With r2SCAN+rVV10, we obtain for the reaction O-H* + MoOF4 → O-MoOF3* + HF at a full inhibitor layer of (dimethylamino)trimethylsilane (bound by SiMe3(NMe2) + H* → SiC3H9* + C2H7N; 2.7 per nm²) on OH-terminated amorphous Al2O3 (7.2 OH nm⁻²) (surface cell area 1.11 nm²) (remark: one patch of a glass that a learned potential made; the slab has a lower form) a transition-state Bader charge of the reacting O atom of -1.29 e, a transition-state Bader charge of the reacting H atom of 0.67 e, a transition-state Bader charge of the reacting Mo atom of 2.98 e and a transition-state Bader charge of the reacting F atom of -0.76 e.

Calculations on the reaction O-H* + Ru(EtCp)2 → O-Ru(EtCp)* + EtCpH (Ru(EtCp)2 = bis(ethylcyclopentadienyl)ruthenium) at a full inhibitor layer of (dimethylamino)dimethyl(octyl)silane (bound by SiMe2(nOct)(NMe2) + H* → SiC10H23* + C2H7N; 0.7 per nm²) on methylated amorphous SiO2 (a model of SiOCH), with 2.8 Si-CH3 and 1.4 OH per nm² (1.45 nm² cell) with r2SCAN+rVV10 (remark: one patch of a glass that a learned potential made; the slab may have a lower form) yield a transition-state Bader charge of the reacting O atom of -1.45 e, a transition-state Bader charge of the reacting H atom of 0.42 e, a transition-state Bader charge of the reacting Ru atom of 0.79 e and a transition-state Bader charge of the reacting C atom of -0.19 e.

Calculations on the reaction Hf(NEtMe)4 → HfC12H32N4(H)* (in which the surface's O-H bond parts, with what it took from the surface in brackets; Hf(NEtMe)4 = tetrakis(ethylmethylamido)hafnium) at a full inhibitor layer of acetylacetone (enol) (bound by Hacac + OH* → C5H7O2* + H2O; 3.3 per nm²), less one molecule per cell, on OH-terminated amorphous HfO2 (6.7 OH nm⁻²) (surface cell area 1.19 nm²) with r2SCAN+rVV10 (remark: one patch of a glass that a learned potential made) yield a transition-state Bader charge of the reacting O atom of -1.31 e, a transition-state Bader charge of the reacting H atom of 0.55 e, a transition-state Bader charge of the reacting Hf atom of 2.41 e and a transition-state Bader charge of the reacting N atom of -1.23 e.

With r2SCAN+rVV10, we obtain for the reaction [C5H7O2]* + Ru(tmm)(CO)3 → [C5H7O2]Ru(tmm)(CO)2* + CO (Ru(tmm)(CO)3 = tricarbonyl(trimethylenemethane)ruthenium) at a full inhibitor layer of acetylacetone (enol) (bound by Hacac + OH* → C5H7O2* + H2O; 2.8 per nm²), less one molecule per cell, on Cu2O(100) with 5.6 bridging OH per nm² (a model of copper's native oxide) (1.43 nm² cell) (remark: an unconfirmed saddle) a transition-state Bader charge of the reacting O atom of -1.23 e, a transition-state Bader charge of the reacting Ru atom of 0.89 e and a transition-state Bader charge of the reacting C atom of 1.09 e.

Calculations on the reaction O-[C4H12NSi]* + MoCl5 → O-MoCl4* + [C4H12NSi]Cl at a full inhibitor layer of bis(dimethylamino)dimethylsilane (bound by SiMe2(NMe2)2 + H* → SiC4H12N* + C2H7N; 3.1 per nm²), less one molecule per cell, on amorphous Ta2O5 with 4.7 OH per nm² (1.27 nm² cell) with r2SCAN+rVV10 (remark: an unconfirmed saddle; one patch of a glass that a learned potential made; other bonds change too; the slab has a lower form) yield a transition-state Bader charge of the reacting O atom of -0.97 e, a transition-state Bader charge of the reacting Si atom of 2.94 e, a transition-state Bader charge of the reacting Mo atom of 2.23 e and a transition-state Bader charge of the reacting Cl atom of -0.62 e.

With r2SCAN+rVV10, we obtain for the reaction O-H* + hexyne → O-(hexyne·H)* (hexyne = 3-hexyne) on β-Si3N4(0001) surface with OH and NH densities of 6.0 and 6.0 nm⁻², respectively (surface cell area 1.50 nm²) (remark: the slab has a lower form) a transition-state Bader charge of the reacting O atom of -1.51 e and a transition-state Bader charge of the reacting H atom of 0.34 e.

With r2SCAN+rVV10, we obtain for the reaction Mo(CO)6 → Mo(CO)5* + CO on OH-terminated amorphous TiO2 (4.1 OH nm⁻²) (surface cell area 1.46 nm²) (remark: one patch of a glass that a learned potential made) a transition-state Bader charge of the reacting O atom of -1.19 e, a transition-state Bader charge of the reacting Mo atom of 1.46 e and a transition-state Bader charge of the reacting C atom of 1.12 e.